[r2SCAN-D4/SMD//B3LYP-D4] aqueous germanium–hydrogen bond oxidation in the Ge(SiH₃)₂F–H cluster model of SiGe with HO₂⁻ as the oxidizing agent, 3 more waters included explicitly, 1 mol dm⁻³ etchant, oxidation proceeds stepwise (remark: this method missed its lab check; no saddle was found, so a constrained structure stands in for it): relative Gibbs energy of TS1 (Ge-O formation, 25 °C, separated reactants taken as zero) = 14.1 kJ mol⁻¹
[ωB97M-V/SMD//B3LYP-D4] aqueous oxidation of the Ge-Si bond of GeH-Si at a corner of a ten-atom cage cut from silicon and capped with H, as on a (111) face, with Si elsewhere (a cluster model of SiGe) by H2O2, 3 more waters included explicitly, 1 mol dm⁻³ etchant, oxidation proceeds stepwise (remark: this method missed its lab check; in ωB97M-V/SMD it lies below a neighboring minimum, so is no barrier from that side): ΔG‡(TS1) relative to separated reactants (Si–O formation + 2 H transfers, 25 °C) = 94.0 kJ mol⁻¹